Computed values

the study of a defect in HSE06 (on r2SCAN+rVV10's structures) gives the H interstitial (H(i)) in I6 In2 Zr1 in P2_1/c a HSE06 donor ionization energy of 1.03 eV, a HSE06 defect acceptor level above the VBM of 0.83 eV and a depth of the deepest CTL from the closest band edge (HSE06 hybrid functional) of 0.83 eV.
the study of a defect in HSE06 (on r2SCAN+rVV10's structures) predicts that the H interstitial (H(i)) in Br3 Ge1 Rb1 in Cc has a HSE06 donor ionization energy of 1.60 eV, a HSE06 defect acceptor level above the VBM of 0.41 eV and a depth of the deepest CTL from the closest band edge (HSE06 hybrid functional) of 0.41 eV.
the study of a defect in HSE06 (on r2SCAN+rVV10's structures) gives the H interstitial (H(i)) in Li2 Te3 Th1 in R-3 a HSE06 donor ionization energy of 1.13 eV, a HSE06 defect acceptor level above the VBM of 0.83 eV and a depth of the deepest CTL from the closest band edge (HSE06 hybrid functional) of 0.83 eV.
the study of a defect in HSE06 (on r2SCAN+rVV10's structures) gives O at the F position (OF) in F5 Li1 Pb2 in Cmc2_1 a HSE06 donor ionization energy of 4.07 eV, a HSE06 defect acceptor level above the VBM of 1.71 eV and a depth of the deepest CTL from the closest band edge (HSE06 hybrid functional) of 1.71 eV.